{"formula": "CuF", "sg": "P3121", "xc": "r2SCAN", "calculated density [g/cm3]": 5.64, "cohesive energy per atom [eV atom⁻¹]": 3.52}
{"formula": "AuPt7O16", "sg": "C2/m, #12", "xc": "HSE06", "calculated density [g/cm3]": 11.79}
{"formula": "YGeBr2Cl3", "sg": "P21/m, #11", "xc": "r²SCAN+D4", "calculated density [g/cm3]": 3.44, "signed distance to the hull of all other phases (positive above) [meV per atom]": 56}
{"formula": "Y2Cu10Sb2H", "sg": "P-4m2", "xc": "r2SCAN", "calculated density [g/cm3]": 7.90, "cohesive energy per atom [eV atom⁻¹]": 3.91, "total density of states (TDOS) at E_F [per eV per atom]": 0.247}
{"formula": "MgCu2-type Pt2Ba", "xc": "PBE", "calculated density [g/cm3]": 13.49, "cohesive energy per atom [eV atom⁻¹]": 5.09, "total density of states (TDOS) at E_F [per eV per atom]": 0.56}
{"formula": "MnPbBa2O6", "sg": "Fm-3m, #225", "xc": "r²SCAN+U", "calculated density [g/cm3]": 7.67, "signed distance to the hull of all other phases (positive above) [meV per atom]": 68}
{"formula": "AuSrSi", "sg": "I-4m2, #119", "xc": "r2SCAN", "calculated density [g/cm3]": 7.11, "cohesive energy per atom [eV atom⁻¹]": 3.97, "total density of states (TDOS) at E_F [per eV per atom]": 0.617}
{"formula": "HgBF5", "sg": "C2/c, #15", "xc": "r2SCAN", "calculated density [g/cm3]": 4.88, "signed distance to the hull of all other phases (positive above) [meV per atom]": 4, "cohesive energy per atom [eV atom⁻¹]": 4.02}
{"formula": "Na2CO3", "sg": "C2/m", "measured": "density = 2.533 g/cm³ (given as specific gravity), cohesive energy = 2809.5 kJ/mol (enthalpy of atomisation at 298.15 K)", "xc": "r2SCAN", "calculated density [g/cm3]": 2.61, "signed distance to the hull of all other phases (positive above) [meV per atom]": -234, "cohesive energy per atom [eV atom⁻¹]": 4.92}
{"formula": "PbPd2Sm", "sg": "Fm-3m, #225", "xc": "r2SCAN", "calculated density [g/cm3]": 11.45, "signed distance to the hull of all other phases (positive above) [meV per atom]": 28, "total density of states (TDOS) at E_F [per eV per atom]": 0.57}
{"formula": "RhYSb", "sg": "Pnma, #62", "xc": "r2SCAN", "calculated density [g/cm3]": 8.17, "signed distance to the hull of all other phases (positive above) [meV per atom]": -56, "cohesive energy per atom [eV atom⁻¹]": 5.14, "total density of states (TDOS) at E_F [per eV per atom]": 0.45}
{"formula": "orthorhombic PbCl2", "measured": "density = 5.85 g/cm³ (specific gravity), cohesive energy = 191.2 kcal/mol", "xc": "r²SCAN+rVV10", "calculated density [g/cm3]": 5.97, "signed distance to the hull of all other phases (positive above) [meV per atom]": -754, "cohesive energy per atom [eV atom⁻¹]": 3.37}
{"formula": "CoB", "sg": "Pnma, #62", "measured": "density = 7.25 g/cm³ (single crystal, 291 K, specific gravity)", "xc": "r2SCAN", "calculated density [g/cm3]": 7.67, "signed distance to the hull of all other phases (positive above) [meV per atom]": -134, "cohesive energy per atom [eV atom⁻¹]": 5.75, "total density of states (TDOS) at E_F [per eV per atom]": 0.11}
{"formula": "K2AsF5", "sg": "Cmcm, #63", "xc": "r2SCAN", "calculated density [g/cm3]": 3.29, "signed distance to the hull of all other phases (positive above) [meV per atom]": -34, "cohesive energy per atom [eV atom⁻¹]": 3.81}
{"formula": "CdBiO2Cl", "sg": "Cmcm, #63", "xc": "r²SCAN+rVV10", "calculated density [g/cm3]": 7.30, "signed distance to the hull of all other phases (positive above) [meV per atom]": 62, "cohesive energy per atom [eV atom⁻¹]": 3.55}
{"formula": "BiPbKF6", "sg": "Imm2, #44", "xc": "r2SCAN", "calculated density [g/cm3]": 6.26, "signed distance to the hull of all other phases (positive above) [meV per atom]": 14}
{"formula": "In5AgS8", "sg": "F-43m, #216", "measured": "Ag0.5In2.5S4 (alloy, spinel, Fd-3m): density = 4.92 g/cm³ (X-ray density)", "xc": "r2SCAN", "calculated density [g/cm3]": 4.84, "signed distance to the hull of all other phases (positive above) [meV per atom]": -12, "cohesive energy per atom [eV atom⁻¹]": 3.46}
{"formula": "NaH", "sg": "Fm-3m, #225", "measured": "density = 1.396 g/cm³ (rock-salt), cohesive energy = 91.7 kcal/mol (atomization energy per formula unit)", "xc": "r2SCAN", "calculated density [g/cm3]": 1.46, "signed distance to the hull of all other phases (positive above) [meV per atom]": -298, "cohesive energy per atom [eV atom⁻¹]": 2.00}
{"formula": "Re2VSi2", "sg": "P4/mmm, #123", "xc": "r2SCAN", "calculated density [g/cm3]": 11.97, "signed distance to the hull of all other phases (positive above) [meV per atom]": 61, "cohesive energy per atom [eV atom⁻¹]": 6.21, "total density of states (TDOS) at E_F [per eV per atom]": 0.48}
{"formula": "Cu4ZrBa", "sg": "P6/mmm, #191", "xc": "PBE", "calculated density [g/cm3]": 6.56, "signed distance to the hull of all other phases (positive above) [meV per atom]": 61, "cohesive energy per atom [eV atom⁻¹]": 3.78, "total density of states (TDOS) at E_F [per eV per atom]": 0.92}
{"formula": "tetragonal BiOI", "measured": "density = 7.922 g/cm³", "xc": "r²SCAN+D4", "calculated density [g/cm3]": 7.83, "signed distance to the hull of all other phases (positive above) [meV per atom]": -35}
{"formula": "RhMoZr2", "sg": "Fm-3m, #225", "xc": "r²SCAN+rVV10", "calculated density [g/cm3]": 8.95, "signed distance to the hull of all other phases (positive above) [meV per atom]": 34, "cohesive energy per atom [eV atom⁻¹]": 6.39, "total density of states (TDOS) at E_F [per eV per atom]": 0.75}
{"formula": "IrBa", "sg": "Pm-3m, #221", "xc": "PBE", "calculated density [g/cm3]": 10.20, "cohesive energy per atom [eV atom⁻¹]": 4.18, "total density of states (TDOS) at E_F [per eV per atom]": 1.01}
{"formula": "Ir3Sc2Si5", "sg": "C2/c, #15", "xc": "r2SCAN", "calculated density [g/cm3]": 8.57, "signed distance to the hull of all other phases (positive above) [meV per atom]": 21, "cohesive energy per atom [eV atom⁻¹]": 6.20, "total density of states (TDOS) at E_F [per eV per atom]": 0.27}